Simulation summary

Crystal & Symmetry & Case & Theory & Result \\
\hline
hexagonal NbPtCu(11$\bar{2}$0) & P$\bar{6}$m2, #187 & film thickness 6.5 Å & BEEF-vdW & workfunction 4.93 eV \\
MoRu4Al3 & I4/mmm & neutral Ru-on-Mo antisite, 32-atom cell, from the pure elements & r2SCAN & formation enthalpy 1.64 eV \\